First-principles data

Q: What does LAK on r²SCAN geometries give for GaN:F (P6_3mc, N_F = 6.1×10²⁰ cm⁻³, substitutional on 1.39% of the N sublattice) (neutral-dopant supercell, cell held at the pristine r2SCAN lattice, mirror-only site symmetry, spin-orbit coupling omitted) (remark: not checked against measurements; another form is close in energy, and other methods may prefer it)?
A: The shift with doping of the lowest-lying state of the split conduction band minimum (CBM) is -1.496 eV, the unfolded spectral weight of the lowest component of the split conduction band minimum is 14 %, the shift with doping of the next-to-lowest level of the split conduction band minimum (CBM) is 0.161 eV and the spectral weight of the second-lowest level of the split conduction band edge is 84 %.

Q: What does r²SCAN with half a core hole give for an O atom (neighbours Zn at 1.94 Å (which has 4 O), Zn at 2.03 Å (4 O), In at 2.10 Å (6 O), Zn at 2.13 Å (4 O)) in In-Ga-Zn oxide (amorphous, 2:1:3 metal atomic ratio) (pristine, quenched model 2, 1 eV broadening, energies calibrated against the measured ZnO peak) (remark: such values missed their lab check; a learned potential made the glass)?
A: The X-ray absorption onset E_onset at the O K edge (0.25 Mb criterion) is 531.62 eV, the absorption-weighted mean photon energy ⟨E⟩ at the O K edge from 528 to 548 eV is 538.56 eV and the position of the only O K-edge absorption peak is 536.3 eV.

Task: estimate the transition-state theory on RPBE//r²SCAN+rVV10 result for the etch step (*Ge)3Ge(OH) + H2O(g) → (*Ge)2Ge(OH)2 + *GeH (H2O breaking the Ge-Ge back bond) on Ge(111), with one H on each top Ge atom (1.25 nm² cell) (remark: r2SCAN+rVV10 missed its lab check on barriers).
Answer: log10 of the rate of passage through the TS in s⁻¹ per free site from the gas-phase reactant at 1 Torr and 25 °C -34.5, log10 of the rate of passage through the TS in s⁻¹ per free site from the gas-phase reactant at 1 Torr and 250 °C -18.8 and log10 of the rate of passage through the TS in s⁻¹ per free site from the gas-phase reactant at 1 Torr and 600 °C -10.3

Q: What does DD-PBE0 on HSE06 geometries give for the (Ga(As)–Zn(Ga)) defect complex in zincblende gallium arsenide (F-43m, cubic) (charge 0, spin 1/2, about Cs symmetry, nucleus: As with 4 Ga at 2.46 to 2.48 Å, 3.77 Å from the atom with the most spin, mean of 2 alike) (remark: probably depends on the cell's size; the isotropic part lacks core polarization)?
A: The Fermi contact hyperfine constant of ⁷⁵As is 17.6 MHz and the b(⁷⁵As) (anisotropic hf term, A∥ = a + 2b) is 11.0 MHz.

Q: What does r²SCAN+rVV10//rev-vdW-DF2 give for Si2Cl6 adsorbed on Ni-terminated δ-Ni2Si(100) (axes b < a < c) precovered with 13.4 Si per nm² (1.05 nm² cell) (remark: the same calculation in rev-vdW-DF2 missed its lab check on clean surfaces; it binds differently on the clean surface)?
A: The change in adsorbate binding energy from the clean surface (positive = weakened, negative = strengthened) is 0.73 eV.

Q: What does r²SCAN+rVV10 give for the band of the Hf-Cl stretch of Cl bonded to Hf (mixed with the motion of the slab's own bonds; 2 modes per cell) at the reacting site after the step O-H* + HfCl4 → O-HfCl3* + HCl on Si(111), with one OH on each top Si atom (1.2 nm² cell) (remark: an idealized termination; the product may have lower forms)?
A: The mean internuclear distance r of the bonds taking part in the stretch is 2.361 Å and the Cartesian interatomic force constant along the bond is 11.4 eV/Å².

Task: estimate the TASK result for a Zn vacancy near the a-HfO2/a-InGaZn4O7 heterojunction (a-InGaZn4O7 side of interface 1, d = 2.2 Å) (remark: one site in one model; the glass itself may hold the carrier; the defect moves or rebonds away from this site; includes a wider rearrangement of the stack; the same calculation in HSE06 missed its lab check).
Answer: thermodynamic transition level ε(+1/-2) relative to the valence band maximum of amorphous InGaZn4O7 0.46 eV

Task: estimate the DFT (r2SCAN) result for an O atom (bonded to 3 Ga; 3.44 Å from the defect) at interstitial H (charge -1; as H on metal; nearest metals Ga at 1.5 Å, Ga at 2.5 Å, Ga at 2.8 Å, Ga at 3.0 Å and Ga at 3.2 Å) in non-crystalline Ga2O3 (remark: such values missed their lab check; a learned potential made the glass; usually not the lowest form at this charge; includes a lasting rearrangement of the glass).
Answer: ¹⁷O quadrupole coupling C_Q (eQV_zz/h) 5.47 MHz and quadrupolar asymmetry 0.77

Q: What does DFT (r2SCAN) give for an In atom (neighbours O at 2.07, 2.10, 2.17, 2.17 and 2.18 Å; nearest metal Ga at 3.02 Å; 4.96 Å from the defect) at an O vacancy holding one H (charge 0; as H on metal; the missing O was bonded to 3 In and 1 Zn; nearest metals Zn at 1.8 Å, In at 2.2 Å, In at 2.4 Å, In at 2.4 Å and Ga at 3.7 Å) in amorphous InGaZnO4 (remark: a learned potential made the glass; it may ionize in a larger cell; this form is never the stable one in HSE06)?
A: The s-orbital spin population in the atom's PAW sphere is 0.003 electrons, the p-electron spin moment of the atom within its PAW sphere is 0.003 electrons and the d-orbital spin population in the atom's PAW sphere is 0.001 electrons.

Task: estimate the RPBE result for Ti replacing Ru at the Σ7 (321) symmetric tilt boundary about [-111] in CsCl-type RuAl (1.00 nm² per solute atom) (remark: not checked against measurements).
Answer: E_seg at the most stable segregation site, relative to a substitutional site in bulk RuAl (negative if bound) -0.60 eV

Task: estimate the ωB97X-D3(BJ) result for the formation of WOF3 and SiCl3F from WOF4 and SiCl3 via gas-phase abstraction.
Answer: r(Si–F) for the bond formed in the second product 1.58 Å, Mayer's bond order for the new silicon-fluorine bond in the second-listed product 1.18 and net charge on Si in the second product from Hirshfeld population analysis 0.42 e

Q: What does DFT (r2SCAN) give for the Be(i) defect in tetragonal germanium dioxide (in the energetically most favorable arrangement on its migration route) (remark: not checked against measurements)?
A: The defect relaxation volume in charge state +2 at EF = E_VBM is 7.3 Å^3 and the defect relaxation volume in charge state +2 at EF = E_CBM is 23.8 Å^3.

Q: What does harmonic transition-state theory on rev-vdW-DF2 give for the formation of CoCl* and Cl* from CoCl2* on the Co/Si-terminated CoSi(100) slab with CH3 preadsorbed at a surface density of 6.8 nm⁻² (surface cell area 1.17 nm²) (remark: this method missed its lab check on clean surfaces' barriers; the barrier may be too high, as the path starts above the reactants' lowest state; the layer rearranges into a higher form than its reference, and a lower one may exist)?
A: The log10 of the reactive sticking coefficient at 300 °C, neglecting site blocking by the layer is 0.0.

Task: estimate the DFT-PBEsol result for one Mo adatom on the clean monoclinic WO3(001) surface (without surface reaction) (remark: the same calculation in r2SCAN+rVV10 missed its lab check; an atom lies within the surface; rests on an intact structure that is metastable against reacting with the surface).
Answer: adatom binding energy Eb, free-atom reference (positive = bound) 5.91 eV

Task: estimate the r²SCAN+rVV10 result for the band of the rock of SH2 bonded to Zn (mixed with the wag of SH2 bonded to Zn; the higher in wavenumber of 2 such; one mode per cell) at the reacting site before the step S-H* + HfCl4 → S-HfCl3* + HCl on ZnS(110) (B3 structure) with a partially dissociated H2S layer (1:1 with surface Zn, one-third present as SH + H) (cell area 1.2 nm²) (remark: not checked against measurements).
Answer: surface-normal component of the infrared intensity per cell 0.0 km/mol

Q: What does RPBE//r²SCAN+rVV10 give for a neutral S atom on As's site in clean AlAs(110) surface (1.36 nm² surface cell) (remark: r2SCAN+rVV10 missed its lab check; may include the trapping of the dopant's carrier)?
A: The ΔE_seg from layer 6 to the surface layer, negative when the atom prefers the surface layer is -0.67 eV, the segregation energy from the 6th to the 2nd atomic layer, negative if favorable is -0.08 eV, the E(layer 3) − E(layer 6) is -0.29 eV and the E_seg(6→4), negative = favourable is -0.25 eV.

Task: estimate the rev-vdW-DF2 result for SiCl3CH3* dissociating to CH3* + SiCl3* on Si/Ti-terminated C54 TiSi2(131) in the a < b < c axis convention (remark: not checked against measurements).
Answer: energy change of the surface reaction, each species adsorbed on its own -1.02 eV

Task: estimate the DFT-PBEsol result for diffusion of the pair of substitutional W and a vacancy on Al sites along the Σ5 (310)[001] symmetric tilt grain boundary in CsCl-type RhAl (remark: not checked against measurements; not relaxed in its magnetic state).
Answer: migration barrier along [001] 1.95 eV, lowest-direction migration energy relative to bulk -1.74 eV and migration barrier in the easiest direction minus the bulk's, plus the segregation energy -3.04 eV

Task: estimate the HSE06 on r²SCAN geometries result for an O atom (of a hydroxyl; neighbours Zn at 1.99 Å (which has 4 O), In at 2.27 Å (6 O), In at 2.36 Å (6 O); H at 0.967 Å; 0.97 Å from the defect) at interstitial H (charge +1; as a hydroxyl; nearest metals Zn at 2.4 Å, In at 2.6 Å, In at 2.7 Å, Zn at 2.9 Å and Zn at 3.0 Å) in amorphous In-Ga-Zn oxide (In:Ga:Zn = 1:1:2) (remark: such values missed their lab check; a learned potential made the glass).
Answer: ¹⁷O quadrupole coupling C_Q (eQV_zz/h) -6.70 MHz and quadrupolar asymmetry 0.19

Q: What does hybrid DFT (HSE06) give for a C dangling bond (backed by three Si, a C adatom over a second-layer C) with B in place of the C near the interface of SiO2 on the polar faces of 4H-SiC (0.4 Å from interface 1 on the amorphous SiO2 side, Si-face (0001) 4H-SiC/SiO2 interface) (remark: one site in one model; shallow levels aren't counted)?
A: The trap charge state in equilibrium with EF at Ev of 4H-SiC is 2 e and the thermodynamically stable charge state with the Fermi level at the 4H-SiC CBM is 0.00 e.

Task: estimate the r²SCAN on r²SCAN+rVV10 geometries result for a C atom (bonded to 2 H and 2 C; one of 2 alike) of intact adsorbed BuPO3H2 on hydroxylated monoclinic ZrO2(-111), with 4.5 bridging OH per nm² (coverage 0.75 per nm²) (remark: at best metastable, as a reacted form is lower).
Answer: Bader effective charge of carbon in the ground state 0.08 e, final-state Bader charge of C, including the core-hole charge -1.06 e, ΔN_Bader of the adsorbate (core-hole state minus ground state, overestimates charge transfer) 0.07 and difference between the highest and lowest initial-state C 1s shifts of like atoms 0.15 eV

Task: estimate the RPBE//rev-vdW-DF2 result for the reaction Al(C2H5)2Cl* → Al(C2H5)Cl* + C2H5* on Al-terminated D0₂₃-ZrAl3(110) (remark: no saddle was found on the path).
Answer: energy of the highest point on the proposed path relative to the adsorbed reactant 0.03 eV and barrier along the proposed path, relative to the gas-phase reactant -0.47 eV

Q: What does RPBE//r²SCAN+rVV10 give for the removal of one surface atom as NH3(g) on rearranged NH2- and NH-terminated amorphous Si3N4 surface at an adsorbed HCl coverage of 1.7 nm⁻² (1.16 nm² surface cell) (remark: not checked against measurements; a rebuilt layer, which a real surface needn't reach; an upper bound; one patch of a glass that a learned potential made; the starting surface has a lower form)?
A: The ΔE_removal at the most favorable site found, with any ligands drawn from the surface is 1.05 eV.

Task: estimate the optB86b-vdW on r²SCAN geometries result for K solute in rhenium (P63/mmc, hexagonal) (remark: the same calculation in r2SCAN missed its lab check on differences between solutes; may not be converged with the cell's size; this route is in doubt).
Answer: activation energy for vacancy-mediated diffusion at equilibrium, referenced to the most stable site 3.90 eV

Task: estimate the PW6B95-D3(BJ)//ωB97X-D3(BJ) result for the product complex of the gas-phase ligand exchange Sc(N(CH3)2)3 + SiH2Cl2 → Sc(N(CH3)2)2Cl + SiH2ClN(CH3)2 (multiplicity = 1) (remark: not checked against measurements).
Answer: enthalpy change from the free reactants at 298 K -223.8 kJ/mol

Q: What does r²SCAN+rVV10 give for the reaction Sn* + 4 F* + 2 THF(g) → Sn vacancy + SnF4(THF)2(g) at a top Sn atom (originally bonded to 5 O and 1 F) on SnO2(110) (rutile, fluorinated, F coverage 9.3 nm⁻²) (1.29 nm² surface cell) (remark: not checked against measurements; sensitive to the slab's thickness)?
A: The ΔE_overall per atom removed is 3.69 eV.

Task: estimate the one-shot HSE06 on r²SCAN+rVV10 orbitals and geometries result for a vacuum-separated Hf0.5Zr0.5O2 (100) slab containing 8 cation planes and constructed from the tetragonal structure (space group P42/nmc) (indexed using lattice parameters 3.6, 3.6 and 5.2 Å, alternating planes of hafnium and zirconium, uptake of 1 NH3 per 37 Å² cell on each face) (remark: this method missed its lab check; it may have no barrier to the lower form; sensitive to the arrangement of H; only metastable; the k-mesh can miss a band edge).
Answer: ionization energy (IE) from the bulk VBM to the mean vacuum level of the two faces 7.04 eV

Task: estimate the r²SCAN+rVV10 result for the reaction Si-O + HBr → Si-Br + H-O of one molecule with one Si-O bond in glassy Si4O5N2 (for one representative 1.64 Å Si–O bond, attacked Si coordinated by 3 O and 1 N, leaving O by 2 Si, Si–O–Si angle 117°) (remark: barely checked against measurements; a learned potential made the glass; probably about 0.2 eV too low, to judge by coupled cluster on molecules).
Answer: TS energy (relative to the isolated molecule and bare glass) 2.36 eV and Ea (from the molecule's lowest state next to the bond) 1.03 eV

Task: estimate the r²SCAN+rVV10 result for 1L-TiOBr2 in the NbOI2-type phase (homogeneous switching at fixed cell) (remark: not checked against measurements).
Answer: ΔEsw 92.34 meV per 8-atom cell

Q: What does r²SCAN on r²SCAN+rVV10 geometries give for the reaction Si-CH3 + HBr → Si-Br + CH4 of one molecule with one Si-CH3 bond in hydrogenated a-SiC containing 42 atom % H (Si40C44H60 supercell) (minimum over the sampled bonds of this type) (remark: the same calculation in r2SCAN+rVV10 missed its lab check on reaction energies; the glass is a bond-switching model)?
A: The reaction energy (relative to the gas-phase molecule and pristine glass, by-product in the gas phase, negative if exothermic) is -1.30 eV.

Task: estimate the B2GP-PLYP-D3(BJ)//ωB97X-D3(BJ) result for the gas-phase dissociative ionization e⁻ + Mo(vtms)(CO)4 → Mo(CO)4 + SiMe3(vinyl)⁺ + 2 e⁻ (vtms: vinyltrimethylsilane) (remark: not checked against measurements; a structure keeps a stray imaginary mode).
Answer: thermochemical threshold Eth(0 K) 10.95 eV

Task: estimate the binary-encounter-Bethe (BEB) theory on G0W0 levels//ωB97X-D3(BJ) result for gaseous Si(OH)(OtBu)2 (name: bis(tert-butoxo)(hydroxo)silicon) (remark: not checked against measurements).
Answer: electron-impact ionization rate constant (Maxwellian EEDF, Te = 2 eV) 6.7e-16 m³/s, electron-impact ionization rate constant (Maxwellian EEDF, Te = 3 eV) 5.4e-15 m³/s, electron-impact ionization rate constant (Maxwellian EEDF, Te = 5 eV) 3.7e-14 m³/s and electron-impact ionization rate constant (Maxwellian EEDF, Te = 10 eV) 2.1e-13 m³/s